{"formula": "InAlAs2", "sg": "Pna21", "xc": "r2SCAN+rVV10", "shear modulus [GPa]": 35, "Young's modulus [GPa]": 90}
{"formula": "BaPbTeSe", "sg": "P4mm", "xc": "r2SCAN+rVV10", "shear modulus [GPa]": 14, "Young's modulus [GPa]": 36}
{"formula": "RhIrP", "sg": "P42/mmc", "xc": "r2SCAN meta-GGA", "shear modulus [GPa]": 100, "Young's modulus [GPa]": 267}
{"formula": "MnIrTe", "sg": "F-43m", "xc": "r2SCAN meta-GGA", "shear modulus [GPa]": 31, "Young's modulus [GPa]": 87}
{"formula": "Mg2In4SeS7", "sg": "Cm", "xc": "r2SCAN meta-GGA", "shear modulus [GPa]": 28, "Young's modulus [GPa]": 75}
{"formula": "Sr2Sc7Hf2In3C3O2", "sg": "P4mm", "xc": "DFT (PBEsol)", "shear modulus [GPa]": 52, "Young's modulus [GPa]": 128}
{"formula": "Mn2Ir3Au2", "sg": "I4/mmm", "xc": "r2SCAN meta-GGA", "shear modulus [GPa]": 78, "Young's modulus [GPa]": 206}
{"formula": "ZrMnSi", "sg": "P-62m", "xc": "r2SCAN meta-GGA", "shear modulus [GPa]": 88, "Young's modulus [GPa]": 215}
{"formula": "GaAl4S8", "sg": "F-43m", "xc": "r2SCAN+rVV10", "shear modulus [GPa]": 23, "Young's modulus [GPa]": 63}
{"formula": "Ta2SiC3", "sg": "R3m", "xc": "r2SCAN meta-GGA", "shear modulus [GPa]": 145, "Young's modulus [GPa]": 369}
{"formula": "PtGeSe", "sg": "Pca21", "xc": "r2SCAN+rVV10", "shear modulus [GPa]": 79, "Young's modulus [GPa]": 200}
{"formula": "GdSb11As12Te36", "sg": "Cm", "xc": "r2SCAN+rVV10", "shear modulus [GPa]": 17, "Young's modulus [GPa]": 40}
{"formula": "Li8Ga2As2S3", "sg": "P-3m1", "xc": "r2SCAN meta-GGA", "shear modulus [GPa]": 37, "Young's modulus [GPa]": 87}
{"formula": "Na2LiBa4AgTe4F4", "sg": "P222", "xc": "r2SCAN meta-GGA", "shear modulus [GPa]": 20, "Young's modulus [GPa]": 51}
{"formula": "BaIr2C", "sg": "P4/mmm", "xc": "r2SCAN meta-GGA", "shear modulus [GPa]": 49, "Young's modulus [GPa]": 129}
{"formula": "BaNb4O6", "sg": "P4/mmm", "xc": "r2SCAN meta-GGA", "shear modulus [GPa]": 121, "Young's modulus [GPa]": 303}
{"formula": "SrNiGa3", "sg": "I4mm", "xc": "r2SCAN meta-GGA", "shear modulus [GPa]": 37, "Young's modulus [GPa]": 94}
{"formula": "Mg7MnInGa7Al8O32", "sg": "P1", "xc": "r2SCAN meta-GGA", "shear modulus [GPa]": 107, "Young's modulus [GPa]": 273}
{"formula": "Zn3In2O6", "sg": "R3m", "xc": "r2SCAN meta-GGA", "shear modulus [GPa]": 48, "Young's modulus [GPa]": 131}
{"formula": "BeCN2", "sg": "P-3c1", "xc": "r2SCAN meta-GGA", "shear modulus [GPa]": 78, "Young's modulus [GPa]": 194}
{"formula": "SrCdHf2O6", "sg": "Pmc21", "xc": "r2SCAN meta-GGA", "shear modulus [GPa]": 84, "Young's modulus [GPa]": 217}
{"formula": "Re3TcC2", "sg": "Pmn21", "xc": "DFT (PBEsol)", "shear modulus [GPa]": 270, "Young's modulus [GPa]": 665}
{"formula": "zinc-blende GaP", "sg": "F-43m", "xc": "r2SCAN+rVV10", "shear modulus [GPa]": 58, "Young's modulus [GPa]": 143, "experiment": "shear modulus = 56.5 GPa, Young's modulus = 140 GPa"}
{"formula": "Ta4Ni4In3Ga", "sg": "P-43m", "xc": "DFT (PBEsol)", "shear modulus [GPa]": 86, "Young's modulus [GPa]": 220}